crystal, space group, functional, average volume per atom [Å³ per atom]
B1 Ti3, "Cmcm, No. 63", r2SCAN, 14.2
MnScTiO5, Cmc21, r²SCAN+U, 12.0
Ge1 Sc2 Se5, "P1, No. 1", r²SCAN+rVV10, 24.8
K2 Nb4 O11, "P1, No. 1", r2SCAN, 12.6
SrLa2CuO5, Pnnm, r2SCAN, 15.9
Mn2 Na1 P2, "I4/mmm, No. 139", r2SCAN, 17.3
Mo1 P5 Pt3, "Pnma, No. 62", r²SCAN+rVV10, 16.0
F6 Mg2 Sn1, "P-31m, No. 162", r2SCAN, 13.5
ordered NiGa0.5Al1.5O4, "P4122, No. 91", r2SCAN, 9.4
Ba1 Ga2 Mo1 S6, "P1, No. 1", r2SCAN, 24.6
Ga2O, P21/c, r2SCAN, 15.9
Al3 Ru1, "P42/mnm, No. 136", r2SCAN, 17.3